Formula	Space group	System	Method	Average volume per atom [Å3/atom]
Nb2Ta2S5Se3	#156	at a pressure of 3 GPa	r2SCAN+D3(BJ)	19.1
Ru4Rh3Co	#6	+0.8% (001) biaxial strain	MACE-MPA-0 (machine-learned potential)	13.8